1. cubic BaNbO3: linear response in PBEsol electron-phonon coupling λ 0.18
2. CsBi3S5 in Pnma: r2SCAN+rVV10 lowest optical vibration at Γ 4 cm⁻¹, highest vibration at Γ, with the longitudinal shift 301 cm⁻¹, mean frequency of the polar vibrations 94 cm⁻¹
3. NaBaBi in No. 189: r2SCAN+rVV10, averaged at 300 K mean hole mass 0.31 mₑ
4. Ca2Pd2Cd in No. 71, element: Cd: r2SCAN, harmonic root-mean-square displacement of Cd along one axis at 298 K by r2SCAN 0.109 Å
5. CaLaNi2N2 in No. 115: DFT (r2SCAN) formation energy -0.87 eV/atom
6. Li3Ge4Cl11 in P-1: r2SCAN+D4 formation energy -1.29 eV/atom
7. Cu2ZrCl6 in No. 12: r2SCAN+rVV10 volume 23.2 Å³/atom
8. ScGaO3 in No. 160: DFT (r2SCAN) formation energy -2.94 eV/atom
9. Sc3P in No. 62, wavelength: 633, thickness: 10: r2SCAN, from the optical spectrum plasma energy of the free electrons 1.19 eV
10. LuTe5 in No. 129: r2SCAN+rVV10, from the Fermi surface mean plasma frequency 6.95 eV
11. rock salt thorium mononitride in No. 225: DFT (PBEsol) logarithmic mean energy of the phonons that couple 23.7 meV, London penetration depth without defects 36 nm, coherence length without defects 612 nm, spread of the superconducting gap over the Fermi surface 43 %, product of λ and the phonons' mean square energy 430 meV²
12. Na2GeSeCl2 in No. 31: evGW0 from r2SCAN least direct gap by evGW0 1.35 eV
13. BC2N in No. 17: r2SCAN+D4, averaged at 300 K mean hole mass 0.50 mₑ
14. Rb2SnTe5 in No. 140: r2SCAN+rVV10, averaged at 300 K mean hole mass 0.86 mₑ
15. Y3GaBr3 in Pm-3m: DFT (PBEsol) resistivity at 300 K of a square wire 8 nm wide 76.2 μΩ cm
16. Be2BrF3 in P21: an optimally tuned hybrid (PBE-based) tuned share of exact exchange at short range 50.7 %, spread of the Wannier function that it's tuned on 2.01 Å²
17. LiPt2Zn in No. 225: DFT (r2SCAN) resistivity at 300 K of a square wire 8 nm wide in r2SCAN 20.1 μΩ cm
18. La12PdGa3 in No. 229: DFT (r2SCAN) density 6.90 g/cm³, energy above competing phases 120 meV/atom, cohesive energy 4.01 eV/atom, states at Fermi level 1.15 per eV per atom
19. Ir2AlGe2 in No. 164: DFT (PBEsol) volume 15.8 Å³/atom
20. Sb2(AsO4)(PO4) in No. 6: DFT (r2SCAN) static dielectric constant 20.1
21. Zr5Ge3B in P-1: DFT (r2SCAN) formation energy -0.77 eV/atom
22. BaSmMn2O6 in No. 44: DFT (r2SCAN) (remark: 4f moments left out) magnetic moment 0.70 μB/atom
23. rubidium magnesium chloride in No. 221: r2SCAN+rVV10 formation energy -2.31 eV/atom
24. niobium dioxyfluoride in No. 74: DFT (r2SCAN) volume 14.5 Å³/atom
25. SrMg6P2 in P4/mmm: DFT (r2SCAN) formation energy -0.43 eV/atom
26. CuAl2Se3Br2 in P-3m1: r2SCAN+D4 volume 25.8 Å³/atom
27. Cs3Ag3As2 in No. 166: r2SCAN+rVV10 density 5.63 g/cm³, energy above competing phases -41 meV/atom, cohesive energy 2.69 eV/atom
28. lanthanum sulfide bromide in No. 14: DFT (r2SCAN) volume 30.1 Å³/atom
29. NaYCu2O4 in No. 123: DFT (PBEsol) magnetic moment 0.00 μB/atom
30. NaSn2S in No. 166: r2SCAN with spin-orbit coupling inversion energy by r2SCAN (negative if inverted) -0.16 eV
31. Li2La3I5 in No. 164: PBEsol, at 300 K with vibrations volume at 300 K with vibrations by PBEsol 29.49 Å³ per atom
32. CsKWO4 in Cmcm: r2SCAN, of the electrons alone, at long wavelengths refractive index 1.586, birefringence 0.009